monoclinic SnCu2S3, at 9 GPa; HISS; calculated band gap: 1.58 eV